Na2SrMnV2O8 (P21/c, no. 14); r²SCAN+U shifted to the HSE06 gap; refractive index na at 589 nm 2.02; refractive index along the c axis at 589 nm 2.04; nb(589 nm) 2.04
InGaSe3 (P61, no. 169); r²SCAN+rVV10 shifted to the HSE06 gap; real part of the refractive index at 589 nm with the electric field perpendicular to c 2.91; refractive index along the c axis at 589 nm 2.82
K3Ag2Zr4F23 (P21/c, no. 14); r²SCAN shifted to the HSE06 gap; nb(589 nm) 1.56; n(589 nm) at 38° from c 1.57; n(589 nm) at 31° from the a axis 1.64
SrNb2O3(PO4)2 (R-3m, no. 166); r²SCAN shifted to the HSE06 gap; real part of the refractive index at 589 nm with the electric field perpendicular to c 1.99; refractive index along the c axis at 589 nm 1.94
Cd4SeF6 (R-3m, no. 166); r²SCAN shifted to the HSE06 gap; real part of the refractive index at 589 nm with the electric field perpendicular to c 2.08; refractive index along the c axis at 589 nm 1.97
RbBiMnF6 (P312, no. 149); r²SCAN+U shifted to the HSE06 gap; real part of the refractive index at 589 nm with the electric field perpendicular to c 1.55; refractive index along the c axis at 589 nm 1.50
RbInSnBr6 (P312); r²SCAN+rVV10 shifted to the HSE06 gap; real part of the refractive index at 589 nm with the electric field perpendicular to c 2.01; refractive index along the c axis at 589 nm 1.96
PuH2Cl (R-3m); r²SCAN+rVV10 shifted to the HSE06 gap; real part of the refractive index at 589 nm with the electric field perpendicular to c 2.23; refractive index along the c axis at 589 nm 2.05
CaYV2O6 (P21, no. 4); r²SCAN+U shifted to the HSE06 gap; refractive index along the c axis at 589 nm 2.34; nb(589 nm) 4.49; RI (589 nm, ⊥ bc plane) 4.47
C9H10NO12Pr (P-1, no. 2); r²SCAN+rVV10 shifted to the HSE06 gap; refractive index at 589 nm nearly normal to the bc plane 1.62; index of refraction at 589 nm along a principal axis tilted 27° from b 1.81; n(589 nm) at 35° from c 1.86
Rb2CaThTe4 (P2/m); r²SCAN+rVV10 shifted to the HSE06 gap; n(589 nm) at 31° from c 2.52; n(589 nm) at 13° from the a axis 2.74; nb(589 nm) 2.76
C7H6AgF3N4O3S (P21); r²SCAN+rVV10 shifted to the HSE06 gap; nb(589 nm) 1.56; n(589 nm) at 22° from the a axis 1.77; n(589 nm) at 22° from c 1.86
RbHfTiN3 (Cmcm, no. 63); r²SCAN shifted to the HSE06 gap; refractive index na at 589 nm 3.12; nb(589 nm) 2.82; refractive index along the c axis at 589 nm 3.09
Tl4BiCl7 (C2/m, no. 12); r²SCAN shifted to the HSE06 gap + spin-orbit coupling; n(589 nm) at 26° from c 2.27; n(589 nm) at 40° from the a axis 2.36; nb(589 nm) 2.82
CsAlH5As3O12 (Cc); r²SCAN shifted to the HSE06 gap; nb(589 nm) 1.65; n(589 nm) at 42° from c 1.66; n(589 nm) at 45° from the a axis 1.67
AlCrNbO6 (P42nm, no. 102); r²SCAN+U shifted to the HSE06 gap; real part of the refractive index at 589 nm with the electric field perpendicular to c 2.79; refractive index along the c axis at 589 nm 3.09
CaAg5SbO6 (P-31c, no. 163); r²SCAN shifted to the HSE06 gap; real part of the refractive index at 589 nm with the electric field perpendicular to c 2.60; refractive index along the c axis at 589 nm 2.54
Na2TlVCl6 (P1, no. 1); r²SCAN+U+rVV10 shifted to the HSE06 gap; n(589 nm) at 40° from the a axis 1.85; n(589 nm) at 22° from c 1.88; n(589 nm) at 53° from the a axis 1.89
RuHCl6 (C2/m, no. 12); r²SCAN+rVV10 shifted to the HSE06 gap; n(589 nm) at 27° from the a axis 2.47; nb(589 nm) 3.87; n(589 nm) at 50° from c 3.93
ordered Cd0.5Zn0.5Te (P3m1, no. 156); r²SCAN+rVV10 shifted to the HSE06 gap; real part of the refractive index at 589 nm with the electric field perpendicular to c 2.94; refractive index along the c axis at 589 nm 3.08
C2O5F2 (P41212); r²SCAN+rVV10 shifted to the HSE06 gap; real part of the refractive index at 589 nm with the electric field perpendicular to c 1.52; refractive index along the c axis at 589 nm 1.53
Ba(O2)3 (C2/c); r²SCAN shifted to the HSE06 gap; nb(589 nm) 0.94; n(589 nm) at 36° from the a axis 1.11; n(589 nm) at 33° from c 1.50
Tl3Mn2Br3Cl4 (Immm); r²SCAN+U+rVV10 shifted to the HSE06 gap; refractive index na at 589 nm 2.08; nb(589 nm) 2.06; refractive index along the c axis at 589 nm 2.10
Na3Y3TeS8 (R-3m, no. 166); r²SCAN shifted to the HSE06 gap; real part of the refractive index at 589 nm with the electric field perpendicular to c 2.94; refractive index along the c axis at 589 nm 2.51